Simulation summary

ScRbTe2 (P6_3/mmc), +1.6% biaxial strain in the (0001) plane; DFT (r2SCAN); lowest ω_opt(Γ) (< 0 if imaginary) 31.51 cm⁻¹; one-third of the trace of the high-frequency dielectric tensor 6.776; n_∞ (orientational average) 2.603
VRbF6 (R-3m); DFT-LDA; mean atomic volume 14.0 Å^3/atom
WMoRu2 (Cmmm); DFT (PBEsol); bulk modulus B_0 316 GPa
Pb3SeTe2 (Immm), +2% biaxial strain in the (001) plane, other dimensions held; DFT (r2SCAN); strain-induced change in total energy 8.313 meV/atom; mean in-plane stress σ_∥ (positive = tensile) 1.916 GPa
InB5P4As2 (P3m1); GFN1-xTB (tight binding) (remark: doubtful: the cell is unstable against strain in DFT); C11 202.7 GPa; C12 123.6 GPa; C13 60.76 GPa; C33 269.6 GPa; C44 -552.5 GPa
Rh9V2Ti (P-3m1); DFT (r2SCAN); mean atomic volume 13.6 Å^3/atom
ZrHf2Sc9 (Immm), -2.25% uniaxial strain along [010]; optB86b-vdW; density of states within about 0.4 eV of the Fermi energy 1.587 states/eV per atom
SnSrF6 (P312); DFT (r2SCAN); lowest ω_opt(Γ) (< 0 if imaginary) 55.93 cm⁻¹; one-third of the trace of the high-frequency dielectric tensor 1.974; n_∞ (orientational average) 1.405; birefringence Δn (n_e − n_o) 0.021